Calculated properties

orthorhombic Li3FeN2 (space group #72) was studied in r2SCAN, where its density equals 3.16 g/cm³, its energy above competing phases equals -75 meV/atom and its cohesive energy equals 3.73 eV/atom. Within HSE06, Ca7CuAl17Se32 (space group P1) is found to have a theoretical band gap of 2.66 eV.